First-principles data

According to HSE06 ΔSCF on r2SCAN+rVV10 geometries, a surface Zn atom (bonded to 3 O, and to F of the adsorbate; 2.6 Å below the adsorbate-free surface's top heavy atom) beside reacted HF (split into F (on Zn) and H (on O)) on wurtzite ZnO(10-10) bearing 11.9 F per nm² after fluorination (adsorbed at an areal density of 0.75/nm²) (remark: its lab check passed, but had no case like this; the surface is metastable, as it has a lower form; other products may be lower) has a ΔE_B(Zn 2p3/2) relative to the substrate line of 0.07 eV.